Simulation summary

1. InAu2Sb (space group Pmmn), (100) surface, 4.4 Å film: r2SCAN+rVV10 work function 4.45 eV
2. Na2PtTe2 (space group Cmc21): r2SCAN computed widest gap near the Fermi level 0.956 eV, computed gap between filled and empty levels 0.956 eV
3. orthorhombic Ca10PbSb5 (space group No. 38), middle dopant pair: PBEsol (remark: doubtful: the average over energy may be far from the value at the Fermi level itself, and can even change the other way) density of states within about 0.4 eV of the Fermi level 0.294 states/eV per atom
4. cubic Mg2NiCu (space group No. 225), Au at the Cu position, 1/8 substitution: SCAN+rVV10 (remark: doubtful: it includes the strain energy of another functional's geometry) substitution energy -1.29 eV
5. orthorhombic AuAg14Zn (space group No. 38), neutral Au-on-Ag antisite defect (site 6 of 7), supercell size: 32 atoms, reference: pure elements: MACE-MPA-0 (machine-learned potential) formation energy -0.16 eV
6. orthorhombic BaRu2Ge2 (space group No. 70): PET-OMat-S (machine-learned potential) formation energy -0.43 eV/atom
7. Sr2Ir3AgSn4 (space group P-4m2), Cd substituting for Ag, 1 in 4: r2SCAN density of states within about 0.4 eV of the Fermi level 0.577 states/eV per atom
8. hexagonal CaPtAl(10-10) slab (space group No. 189), film 11.8 angstroms in thickness: PBEsol work function 2.68 eV
9. orthorhombic LaNiGe2(001) slab (space group No. 63), film 4.2 angstroms in thickness: HSE06 work function 3.77 eV
10. tetragonal Pb5SSe2Te2 (space group No. 107): PBEsol (remark: without LO-TO splitting) highest zone-center phonon frequency 194 cm-1
11. NaBa3N (space group P63/mmc): WC density of states within about 0.4 eV of the Fermi level 0.828 states/eV per atom
12. tetragonal Os2PO5 (space group No. 141): MACE-MPA-0 (machine-learned potential) formation energy -1.05 eV/atom
13. tetragonal Mg4Zr5 (space group No. 139), neutral Zr-on-Mg antisite defect, periodic cell with 27 atoms: PBEsol density of states within about 0.4 eV of the Fermi level 1.011 states/eV per atom
14. cubic K3CrH6(110) slab (space group No. 225), film 8.9 angstroms in thickness: r2SCAN net magnetic moment 0.30 μB/atom
15. trigonal Cd2SnS2Se (space group No. 156), As at the Se position, 1/4 substitution: HSE06 (remark: doubtful: it includes the strain energy of another functional's geometry) substitution energy 1.27 eV
16. tetragonal Ta8Cr (space group No. 139): PBEsol volume 17.0 Å³/atom
17. orthorhombic GaAlSb2(100) slab (space group No. 31), film 4.3 angstroms in thickness: HSE06 surface energy 0.45 J/m2
18. tetragonal Zr2Si2TeSe (space group No. 99), In at the Si position, 1/8 substitution: PBEsol (remark: doubtful: it relaxed to a cell whose proportions differ from the given one's by over 8%) density of states within about 0.4 eV of the Fermi level 0.260 states/eV per atom
19. monoclinic In3Ga3SSe5 (space group No. 8): LDA hole mass (harmonic mean over directions) 0.219 m_e
20. orthorhombic K2SiAsP (space group No. 46): r2SCAN hole mass (harmonic mean over directions) 0.932 m_e, shear modulus (Hill average) 13.03 GPa, Young's modulus (Hill average) 33.32 GPa, energy of mixing from K2SiP2 and K2SiAs2 in the Ibam structure 2.823 meV/atom, Poisson's ratio (Hill average) 0.279, longitudinal speed of sound in a polycrystal 4.138 km/s
21. orthorhombic VCoAs(001) slab (space group No. 62), film 3.4 angstroms in thickness: r2SCAN net magnetic moment 0.64 μB/atom
22. tetragonal Sr2Zn3Al4Si (space group No. 115), neutral missing Al atom (site 1 of 3), supercell size: 30 atoms, reference: pure elements: r2SCAN+D3(BJ)-ATM formation energy 1.87 eV
23. rhombohedral Sc4Pt2PdAg (space group No. 166), neutral Sc-on-Pt antisite defect, supercell size: 32 atoms, reference: pure elements: PET-OMat-S (machine-learned potential) formation energy 3.23 eV
24. tetragonal Fr4HfTe4(110) slab (space group No. 121), film 10.9 angstroms in thickness: r2SCAN electron affinity 1.66 eV